Calculated properties

* orthorhombic Na2PtO2(010) slab (space group Immm), 9.3 Å slab: DFT-PBE E_surf 0.67 J m-2
* Cu3Au-type ZrIr3(111) slab, 9.2 Å slab: DFT-PBE E_surf 2.38 J m-2
* rhombohedral RuNi(11-20) slab (space group R-3m), 6.5 Å slab: DFT-PBEsol E_surf 2.91 J m-2
* monoclinic Li2ZrO3(010) slab (space group C2/c), 4.5 Å slab: SevenNet-0 (machine-learned potential) E_surf 2.40 J m-2
* cubic ThB6(311) slab (space group Pm-3m), 3.7 Å slab: SevenNet-0 (machine-learned potential) E_surf 1.70 J m-2
* monoclinic CoPdSi2(001) slab (space group P2_1), 13.8 Å slab: DFT-PBEsol E_surf 1.48 J m-2
* monoclinic Zn3STe2(010) slab (space group Cm), 12.6 Å slab: DFT-PBEsol (remark: doubtful: it includes the strain energy of another functional's geometry) E_surf 0.33 J m-2
* cubic RuO2(110) slab (space group Pa-3), 3.4 Å slab: DFT-PBE (remark: doubtful: it includes the strain energy of another functional's geometry) E_surf 1.29 J m-2